Computed values

* ordered Hf₀.₅Ti₀.₅O₂ (space group P4̄m2), at the lattice parameters of HfSnO₄: r²SCAN (remark: doubtful) conduction-band effective mass 1.24 m_e
* AuRbCs₄O₂Te (space group P4/mmm): rSCAN (remark: doubtful) conduction-band effective mass 0.91 m_e
* MnC₁₈N₅H₁₆O₄ (space group P1̄), uniaxial strain ε = +3% along [001]: r2SCAN+rVV10 (remark: doubtful) conduction-band effective mass 2.80 m_e
* MgTe₂O₅ (space group C2/c): r²SCAN conduction-band effective mass 0.62 m_e
* Cs₂SiH₆ (space group Fm3̄m), +2% strain along [001], no Poisson relaxation: GAM conduction-band effective mass 0.46 m_e
* CCl₃F₃Ge (space group C2/m), at the lattice parameters of CCl₃F₃Si: HSE06+D3 (remark: doubtful) conduction-band effective mass 2.21 m_e
* ordered PbAgBiSe₁.₅S₁.₅ (space group Pm): GGA-PBEsol conduction-band effective mass 0.21 m_e
* CdBi2S4 (space group C2/m): r²SCAN conduction-band effective mass 0.30 m_e